Computed values

formula & space group & case & functional & remark & result \\
\hline
RbTl$_2$F$_7$ (rubidium thallium fluoride) & Cmmm & (100) slab, 13.8 Å thin film & HSE06 & - & IP 9.79 eV \\
IrPtSi$_4$ (iridium platinum silicide) & Fddd & - & r2SCAN & - & DOS near E$_F$ (about ±0.4 eV) 0.195 states/eV per atom \\
WPO5 & C2/c & N substituting for O (site 3 of 3), 1 in 20 & PBEsol & - & DOS near E$_F$ (about ±0.4 eV) 0.384 states/eV per atom \\
HfCuGe2 & P4/nmm & (101) surface, 6.9 Å film & PBEsol & - & E$_{surf}$ 1.82 J m-2 \\
monazite-type LaAsO$_4$ & - & germanium at the arsenic position, substituted fraction x = 1/4 & r2SCAN & doubtful: two programs disagree under PBEsol & substitution energy E$_{sub}$ 1.54 eV \\
intermetallic Ni$_2$AgIn$_2$ & - & thin film exposing the (11$\bar{2}$0) face, ≈9 Å thick, Ag → Pd substitution at the outermost Ag sites & PBEsol & - & theoretical band-gap energy 0.00 eV \\
willemite-II Si$_3$N$_4$ & I$\bar{4}$3d & neutral silicon monovacancy, cell size N$_{atoms}$ = 28 & r2SCAN & - & mean outward displacement of first-shell atoms from the defect site 0.132 Å; largest atomic shift in the host crystal 0.152 Å \\
intermetallic AgCu$_9$ & Cmmm & - & EAM (force field) & - & lowest zone-center optical phonon frequency (negative if imaginary) 92.11 cm-1 \\
intermetallic Pt$_7$Ag$_4$ & C2/m & (001) slab, 6.7 Å thin film & r2SCAN & - & E$_{surf}$ 1.62 J m-2 \\
SrPd2Si2 & - & (100) film, about 8 Å thick, with Cu for the outermost Pd & PBEsol & - & E$_{vac}$ − E$_F$ 3.85 eV \\
TaWCN & P$\bar{6}$m2 & neutral tantalum monovacancy, 32-atom simulation cell, with respect to the elemental phases & PBEsol & - & defect formation energy 4.03 eV \\
Nb$_2$WMoSi$_8$ (niobium tungsten molybdenum silicide) & Cmm2 & neutral tungsten antisite on the silicon site (next to 1 Mo, 4 Nb and 5 Si), cell size N$_{atoms}$ = 36 & PBEsol & - & DOS near E$_F$ (about ±0.4 eV) 0.287 states/eV per atom \\